Computed values

- Sr<sub>3</sub>AgBiO<sub>6</sub> (space group R-3c): r2SCAN shifted to the HSE06 gap refractive index at 589 nm (across c) 2.04, refractive index at 589 nm (along c) 2.07